Simulation summary

rubidium hexafluorohafnate (Rb2HfF6) (P-3m1) | DD-r2SCANH | calculated bandgap energy 13.11 eV
TaCoCu4 (F-43m) | DFT-HSE06 (remark: doubtful: a missing or small moment may come from starting with too little spin, or none; without LO-TO splitting) | highest Γ-point phonon frequency 406 cm-1
InGeTe2 (R-3m), +1% uniaxial strain along [1-100] | DFT-r2SCAN | ⟨ε_⊥⟩ -0.326 %
scandium gallium aluminum nitride Sc3GaAlN5 (I4mm) | DFT-PBEsol | mean atomic volume 10.4 Å^3/atom
iridium zinc silicide Ir2ZnSi (P4/mmm) | DFT-PBEsol (remark: doubtful) | ⟨v_F⟩ 5.993 10⁵ m/s | ρ_0 × λ (∥ c) 8.336 10⁻¹⁶ Ω m²
CrB-type vanadium monoboride | AM05 | lowest optical phonon frequency at Γ (imaginary shown as negative) 297.5 cm-1
lithium vanadium telluride LiVTe2 (P63/mmc), +2% biaxial strain in the (0001) plane | PET-OMAD-S (machine-learned potential) | mean atomic volume 21.3 Å^3/atom
wurtzite-kesterite silver zinc tin sulfide, +1.5% biaxial strain in the (001) plane | DFT-PBEsol | strain energy 2.774 meV atom⁻¹ | direction-averaged in-plane stress σ_ip (positive for tension) 1.337 GPa
sulfur (S) (P3221), +0.75% uniaxial strain along [0001] | HSE06+D3 | calculated bandgap energy 3.36 eV [lab value: unstrained S (native sulfur, Fddd): band gap = 2.6 eV (approximate)]
yttrium chromium fluoride YCrF6 (R-3), -3% biaxial strain in the (0001) plane | DFT-HSE06 | lowest optical phonon frequency at Γ (imaginary shown as negative) 61.87 cm-1
rutile GeO2 (P42/mnm), -1.5% biaxial strain in the (110) plane | TPSSh | calculated smallest direct gap 3.429 eV [lab value: unstrained GeO2 (rutile, P42/mnm): optical gap = 5.35 eV (direct-allowed transition)]
B33 NiTi (Cmcm), -0.5% biaxial strain in the (001) plane | DFT-r2SCAN (remark: without LO-TO splitting) | highest Γ-point phonon frequency 258 cm-1
hexagonal diamond Si (P63/mmc), +0.5% uniaxial strain along [0001] | GFN1-xTB (tight binding) | lowest optical phonon frequency at Γ (imaginary shown as negative) 91.23 cm-1
Zr2S (P63/mmc) | DFT-HSE06 | mean atomic volume 20.1 Å^3/atom
strontium gallium sulfide SrGa4S7 (C2/c) | vdW-DF2 (remark: doubtful) | hole effective mass m_h* harmonically averaged over directions 1.592 m_0
calcium zinc germanide CaZn3Ge (I4mm) | DFT-HSE06 | average DOS within approximately ±0.2 eV of the Fermi level 0.244 states/eV per atom